Calculated properties

gaseous SiHClBrI⁺, doublet, cation of: bromochloroiodosilane by ωB97X-D3(BJ) -> Hirshfeld charge on Si 0.39 e, Hirshfeld charge on H 0.00 e, Hirshfeld charge on Cl 0.03 e, Hirshfeld charge on Br 0.16 e, Hirshfeld charge on I 0.42 e, Hirshfeld spin population ρ_spin(Si) 0.01
gaseous SiMe2(NEt2), name: (diethylamido)dimethylsilicon by ωB97X-D3(BJ) -> Hirshfeld charge on Si 0.25 e, net Hirshfeld charge of each methyl (CH3) ligand -0.09 e, q_Hirshfeld(NEt2) -0.07 e, Hirshfeld spin population ρ_spin(Si) 0.67, Hirshfeld spin population on each methyl ligand 0.09, Hirshfeld spin population of the diethylamido group 0.15